Ca2Eu2P2O in I4/mmm | DFT-r2SCAN | site moments (Eu) 6.77 μB | site moments (P) -0.08 μB
Sc3RuPt2Ge3 in Amm2 | DFT-r2SCAN | resistivity times mean free path along worst axis 48.3 ×10⁻¹⁶ Ω m²
antiperovskite Ti3TlN | DFT-r2SCAN | sizes of spin moments (with spin-orbit coupling, Ti) 0.47 μB
C8H8O14P2Sn4 in P2_1/c | r²SCAN+rVV10 | theoretical least direct gap 2.78 eV | theoretical band gap with spin-orbit coupling 2.75 eV